Computed values

We ran DFT-HSE06 on Mg2Ga2Ti2O9 [P-3c1] (no spin) and found that its calculated band-gap energy is 4.48 eV.
When CuPtPSe2 [Cmc21, #36] is calculated with r2SCAN+rVV10, the formation energy per atom is -0.43 eV atom⁻¹.
We ran r2SCAN+U, scaled to measurement on Mg3NF3 [Pm-3m, #221] and found that its Eem(Mn²⁺) from r²SCAN+U is 1.86 eV.
We ran DFT-PBEsol on Cu2ZnSiSe4 [Pmn21] and found that its V/N is 20.7 Å^3/atom.
We ran DFT-HSE06 on Y2GaP [Cmcm, #63] and found that its calculated band-gap energy is 0.00 eV.
We ran r2SCAN+rVV10 on Ge3As2Te6 [R-3m, #166] (no spin) and found that its formation energy per atom is -0.02 eV atom⁻¹.
We ran DFT-PBEsol on the Ni2B(211) surface [I4/mcm, #140] (no spin) and found that its vacuum work function is 5.29 eV.
When a neutral Al vacancy in V2AlC MAX phase [P63/mmc, #194] (Al-rich) is calculated with DFT-r2SCAN, the formation energy is 2.99 eV.
When Ba13Nb14O42 [P-1, #2] is calculated with DFT-HSE06, the calculated band-gap energy is 0.00 eV.
We ran DFT-r2SCAN on Lu2ZrO5 [P-1, #2] (element: O) and found that its surface oxygen vacancy formation energy is 6.56 eV.
We ran r2SCANh on Ba16SbP7O24N8 [Cm, #8] and found that its net spin moment is 0.00 μB per atom.
We ran the study of adsorption in BEEF-vdW (on RPBE's structures) on the Rh2Ta9S6(10-10) surface [P-62m, #189] and found that its BEEF-vdW ensemble uncertainty in the H adsorption energy is 0.10 eV.